Calculated properties

- ZrMn2Ga5 (I4/mmm): DFT-r2SCAN bulk modulus 98 GPa